First-principles data

Formula, Space group, Theory, Remark, ΔH_mix from the Im-3m end members W and Au [meV atom⁻¹]
WAu, Pm-3m, WC, doubtful: it includes the strain energy of another functional's geometry, 746.8
cubic W3Au, Fm-3m, EAM (force field), doubtful: the cell and its end members may not have kept one structure, 472.2